Computed values

Task: estimate the r²SCAN, with independent particles result for dinickel germanide (space group P6_3/mmc).
Answer: extinction coefficient k of the film at 365 nm 1.86 and real part of the film's complex refractive index at 365 nm 2.52

Task: estimate the r²SCAN, with independent particles result for WGe2 (space group I4/mmm).
Answer: extinction coefficient k of the film at 365 nm 3.80 and real part of the film's complex refractive index at 365 nm 3.70

Q: What does r²SCAN, with independent particles give for Zr4InN2 (space group Cmcm)?
A: The extinction coefficient k of the film at 365 nm is 2.31 and the real part of the film's complex refractive index at 365 nm is 2.36.

Q: What does r²SCAN with the gap of HSE06, with independent particles give for gadolinium titanate (space group Fd-3m)?
A: The extinction coefficient k of the film at 365 nm is 0.00 and the real part of the film's complex refractive index at 365 nm is 2.45.

Task: estimate the r²SCAN, with independent particles result for ThFe2Ge2 (space group I4/mmm).
Answer: extinction coefficient k of the film at 365 nm 2.26 and real part of the film's complex refractive index at 365 nm 2.72

Task: estimate the r²SCAN, with independent particles result for Sr3Ag4Ga4 (space group Immm).
Answer: extinction coefficient k of the film at 365 nm 1.52 and real part of the film's complex refractive index at 365 nm 1.31

Q: What does r²SCAN, with independent particles give for La8Ru3Ir2 (space group C2/m)?
A: The extinction coefficient k of the film at 365 nm is 2.86 and the real part of the film's complex refractive index at 365 nm is 2.46.

Task: estimate the r²SCAN, with independent particles result for ordered Ba0.5Sr0.5MoO3 (space group Fm-3m).
Answer: extinction coefficient k of the film at 365 nm 0.08 and real part of the film's complex refractive index at 365 nm 1.86